{"formula": "LaHgPb intermetallic", "sg": "No. 186", "xc": "HSE06 hybrid DFT", "remark": "without LO-TO splitting", "maximum zone-center phonon frequency (no LO-TO splitting) [cm-1]": 129}